Calculated properties

compound & space group & functional & remark & formation energy from the elements [eV/atom] \\
\hline
C8H5ClN4 & P-1 & rVV10 & doubtful: the cell isn't fully relaxed & -0.02 \\
ordered Mg0.25Cd0.75Se0.25S0.25Te0.5 & Cm & hybrid DFT (HSE06) & - & -0.81 \\